Calculated properties

- HfTi3O8 in P2/m: PBEsol wavenumber of the lowest-lying optical phonon at the Brillouin zone centre (negative if imaginary) -109.0 cm^-1
- PdCu2Al in F-43m: HSE06 wavenumber of the lowest-lying optical phonon at the Brillouin zone centre (negative if imaginary) 141.9 cm^-1
- PbTiF6 in Fm-3m, +3% uniaxial deformation along [001]: r²SCAN wavenumber of the lowest-lying optical phonon at the Brillouin zone centre (negative if imaginary) -27.38 cm^-1, orientationally averaged electronic relative permittivity εr,∞ 2.352, long-wavelength index of refraction (isotropic average) 1.534
- Ag2CdSiSe4 in I-42m, +1% uniaxial deformation along [001]: PBEsol (remark: without LO-TO splitting) highest phonon wavenumber at q = 0 (without LO–TO splitting) 401 cm^-1
- Au2SbAsS4 in P1, (010)-plane biaxial strain: -3%: r²SCAN wavenumber of the lowest-lying optical phonon at the Brillouin zone centre (negative if imaginary) 36.93 cm^-1, orientationally averaged electronic relative permittivity εr,∞ 8.442, long-wavelength index of refraction (isotropic average) 2.905
- Cu3AgCl4 in I-42m, (001)-plane biaxial strain: -0.8%: GFN1-xTB (tight binding) calculated band gap 1.68 eV
- SrGa2P2 in P63/mmc, using the SrAl2P2 cell parameters: r²SCAN calculated band gap 0.48 eV
- Fr2NbOF5 in I4mm, -3% uniaxial deformation along [100]: PBEsol total energy per atom referenced to zero strain 0.850 meV atom⁻¹, axial stress under uniaxial loading (tensile positive) -0.401 GPa
- LaYCu2O4 in P-3m1, 1 + 1 superlattice: r²SCAN me* 0.87 m_e
- ZnAsS3 in C2/m, (001)-plane biaxial strain: +1.5%: LDA wavenumber of the lowest-lying optical phonon at the Brillouin zone centre (negative if imaginary) 25.71 cm^-1
- In3Al2P3Sb2 in R3m, under +2.25% shear between [11-20] and [0001]: HSE12+SOC calculated band gap 0.21 eV
- Si2MoWO10 in P-1: LDA (remark: doubtful: it includes the strain energy of another functional's geometry) ΔHf -2.61 eV atom⁻¹
- Zr4GaSiC2 in P-6m2: PBEsol average volume per atom 16.2 Å3/atom
- AgAlGeS4 in I-4: MACE-MPA-0 (machine-learned potential) average volume per atom 22.7 Å3/atom
- CoPtAl5 in Cm: EAM (force field) wavenumber of the lowest-lying optical phonon at the Brillouin zone centre (negative if imaginary) 89.63 cm^-1
- CdPb2As2 in R-3m: HSE06 density of states N(E) averaged over approximately EF ± 0.2 eV 0.235 states/eV per atom